Computed values

When [MoO2(C4H4O5)(OH)(H2O)]⁻ in aqueous solution (distorted octahedral, singlet, ligand bound by 1 alcohol O and 1 carboxyl O, protonated at carboxyl O; ligand, in any protonation state: L-malate) is calculated with B3LYP-D4/C-PCM with no outer waters, the bond length from Mo to the ligand's alcohol O is 1.954 Å, the r(Mo–O_carboxyl) is 2.198 Å, the shortest Mo=O distance is 1.711 Å, the d_max(Mo=O) is 1.721 Å, the molybdenum–hydroxide bond length is 1.938 Å and the Mo–Ow bond distance is 2.435 Å.
We ran DD-PBE0 on HSE06 geometries on the complex formed by a nitrogen-for-oxygen substitution and an aluminum-for-hafnium substitution (NO–AlHf) in ferroelectric orthorhombic hafnia (charge -1, spin 1/2, on the O site with 3 Hf at a mean 2.10 Å, about C1 symmetry, nucleus: O with 3 Hf at 2.02 to 2.10 Å, 2.9 Å from the atom with the most spin) (remark: the electron may be partly the host's own) and found that its Fermi contact hyperfine coupling a_iso of ¹⁷O is -7.09 MHz, its uniaxial hyperfine constant b of the oxygen-17 nucleus (A∥ = a + 2b) is -2.78 MHz and its Voronoi spin population of the atom is 0.017 electrons.
We ran G0W0@ωB97X-D3(BJ)//ωB97X-D3(BJ) on gaseous Ti(SiH3)(NMe2)3 (name: tris(dimethylamido)(silyl)titanium) (remark: not checked against measurements) and found that its binding energy of occupied level 7, counted from the highest, with levels of like energy grouped is 13.9 eV, its binding energy of occupied level 8, counted from the highest, with levels of like energy grouped is 15.1 eV, its binding energy of occupied level 9, counted from the highest, with levels of like energy grouped is 15.4 eV, its binding energy of occupied level 10, counted from the highest, with levels of like energy grouped is 15.6 eV, its binding energy of occupied level 11, counted from the highest, with levels of like energy grouped is 16.1 eV and its binding energy of occupied level 12, counted from the highest, with levels of like energy grouped is 16.5 eV.
When an O atom (neighbours Zn at 1.80 Å (which has 3 O), Ga at 1.91 Å (4 O), Zn at 2.08 Å (4 O); 2.21 Å from the defect) at an O vacancy (charge +2; the missing O was bonded to 1 Ga and 3 Zn; nearest metals Ga at 2.0 Å, Zn at 2.1 Å, Zn at 2.6 Å, Zn at 2.7 Å and Ga at 3.2 Å) in amorphous ternary oxide containing gallium and zinc in a mole ratio of 1 to 5 is calculated with r2SCAN with a full core hole (remark: such values missed their lab check; a learned potential made the glass), the chemical shift of the O K absorption edge onset vs. the same atom with the defect absent is -0.30 eV and the O K-edge XAS spectral centroid relative to that of the same atom in the absence of the defect is 0.19 eV.
When an iron-for-silicon substitution (FeSi) in 4H-silicon carbide (on the hexagonal site of Si, net spin 5 μB at charge -1 and 4 μB at charge -2) is calculated with HISS (remark: such values missed their lab check), the reorganization energy in charge state -1, from the optimized geometry of charge state -2 is 0.31 eV, the Huang–Rhys factor S for relaxation in charge state -1 from the geometry of charge state -2 is 3.3, the ħω_eff, charge state q = -1, along the -1/-2 configuration coordinate is 88 meV, the reorganization energy in charge state -2, from the optimized geometry of charge state -1 is 0.31 eV, the Huang–Rhys factor S for relaxation in charge state -2 from the geometry of charge state -1 is 3.3 and the ħω_eff, charge state q = -2, along the -1/-2 configuration coordinate is 86 meV.
When a rhodium interstitial (Rh_i) in alpha-aluminum oxide [#167] (charge 0, spin 1/2, about C1 symmetry, nucleus: Al with 5 O at 1.80 to 1.98 Å, 2.42 Å from the atom with the most spin) is calculated with DD-PBE0 on HSE06 geometries (remark: the isotropic part lacks core polarization), the isotropic ²⁷Al HFCC is -21.0 MHz and the ²⁷Al anisotropic hyperfine constant b (A∥ = a + 2b) is 0.52 MHz.
When an unsupported (001) nanosheet comprising 6 cationic layers of antipolar Pbca-ZrO2 (indexed on a 10.1 × 5.3 × 5.1 Å cell, bare, doped with 1 Si for Zr per 53 Å² cell, dopants in the second cation layer) is calculated with PBEsol on r2SCAN+rVV10 geometries (remark: the same calculation in r2SCAN+rVV10 missed its lab check), the segregation energy relative to the film center (negative = favorable) is -1.359 eV per Si.
We ran HISS on Pt on Si's site next to interstitial Li in diamond cubic Si [Fd-3m] (net spin 1 μB at charge 0 and 2 μB at charge -1) (remark: the spin is unsure; this method missed its lab check) and found that its (0/1-) charge transition level above the VBM is 1.06 eV and its (0/1-) charge transition level below the CBM is 0.36 eV.
We ran rev-vdW-DF2 on an ordered monolayer of the amine C10H6F17N (R-NH2 → RNH2*, R = 1H,1H,2H,2H-perfluorodecyl) on pristine Co(0001) (3.17 molecules per nm², 1 per cell) (remark: not checked against measurements) and found that its ΔE_rxn per molecule (vs uncoated surface + gas, negative if favourable) is -1.59 eV, its area-normalized reaction energy with respect to the uncoated substrate and the vapor (negative values favorable) is -5.0 eV/nm² and its substrate work function before coating is 5.23 eV.
We ran optB88-vdW//rev-vdW-DF2 on the reaction chd* → cyclo[CH2CHCHCHCHCH]* + H* on Mo/Si-terminated tetragonal MoSi2(110) (chd: 1,3-cyclohexadiene) (remark: not checked against measurements) and found that its ΔrE for separately adsorbed species is 0.34 eV.
We ran LAK on r2SCAN geometries on a Zn atom (bonded to 4 O; 2.98 Å from the defect) at interstitial H (charge +1; as a hydroxyl; nearest metals Zn at 2.4 Å, Zn at 2.5 Å, In at 2.6 Å, Zn at 2.6 Å and Zn at 3.0 Å) in amorphous In-Zn oxide (In:Zn = 2:1) (remark: such values missed their lab check; a learned potential made the glass; the sign means little, as η is near 1) and found that its ⁶⁷Zn quadrupole coupling C_Q (eQV_zz/h) is 18.4 MHz.
When a Ga atom (bonded to 4 O at 1.81 to 1.86 Å) in amorphous form of Ga2O3 (defect-free, quenched sample 8) is calculated with LAK on r2SCAN geometries (remark: such values missed their lab check; a learned potential made the glass), the C_Q(⁷¹Ga) is -14.4 MHz.
We ran RPBE ΔSCF on r2SCAN+rVV10 geometries on a surface Cu atom (bonded to 8 Cu, and to O of the adsorbate; 0.1 Å above the adsorbate-free surface's top heavy atom; one of 3 alike) beside intact adsorbed MoO2Cl2 on bare Cu(100) (coverage 0.99 per nm²) (remark: its lab check passed, but had no case like this; at best metastable, as a reacted form is lower) and found that its binding energy of the Cu 2p3/2 photoemission line (zero at the Fermi level, calibrated using one measured line) is 932.53 eV and its Cu 2p3/2 chemical shift referenced to the substrate's own Cu 2p3/2 line is -0.28 eV.
When the reaction Ga-O + H2O → Ga-OH + H-O of one molecule with one Ga-O bond in amorphous InGaZnO4 network (at one 1.84 Å bond picked as typical, with the attacked Ga bonded to 4 O, and the leaving O to 2 Ga and 1 Zn at angles of 118° and 122° to the bond) is calculated with rev-vdW-DF2 on r2SCAN+rVV10 geometries (remark: the same calculation in r2SCAN+rVV10 missed its lab check on reaction energies; a learned potential made the glass; other bonds change too; the search is unsure in glasses with a metal; the attacked bond doesn't fully break; includes a lasting rearrangement of the glass), the product-state energy with the free molecule plus empty glass as the zero of energy (negative = more stable) is 0.91 eV.
We ran rev-vdW-DF2 on solid Sn(C6H11S)4 (C6H11S has SMILES [S-]C1CCCCC1) (molecular crystal, space group P42/n, 2 formula units per primitive cell) (remark: this method missed its lab check on differences between like compounds; melting and decomposition are ignored; this method overstates metal-organics' vapor pressures, on average over tenfold; a very soft mode may overstate the entropy and pressure; this functional's sublimation energies depend on the pseudopotentials) and found that its common logarithm of the equilibrium vapor pressure in Pa at 175 °C is 0.1 and its common logarithm of the equilibrium vapor pressure in Pa at 225 °C is 2.2.
When the Sn-N bond-breaking reaction in wet etching of an oxidized tin nitride surface (modeled as the cluster SnF3-NHSn(OH)3) by aqueous OH⁻ (3 further explicit waters, etchant at 1 mol/L, hydrolysis) is calculated with PBE0-D3(BJ)/SMD//B3LYP-D4 (remark: this method missed its lab check; includes the metal's uptake of water; the metal may hold too few waters; forms with a further bridge, which can be much lower, were left out), the G(reactant complex) − G(separated reactants) at 25 °C is -230.8 kJ mol⁻¹ and the free energy of the product complex with respect to the isolated reactants at 25 °C is -225.5 kJ mol⁻¹.